Simulation summary

ordered W₁.₅Mo₀.₅Cr(110) in P4/mmm, #123, 4.3 Å thick film / DFT-LDA (remark: doubtful: it includes the strain energy of another functional's geometry) / surface energy 3.32 J m-2
HfPdAs in P-62m, (10-10) surface, 17.2 Å film / HSE06 hybrid DFT (remark: doubtful: it includes the strain energy of another functional's geometry) / surface energy 1.61 J m-2
TaNbMoMn(110) in F4̄3m, #216, 11.0 Å thick film / r2SCAN meta-GGA / surface energy 2.46 J m-2
ordered AlP₀.₄As₀.₆(100) in C2, #5, 13.3 Å thick film / HSE06 hybrid DFT / surface energy 1.63 J m-2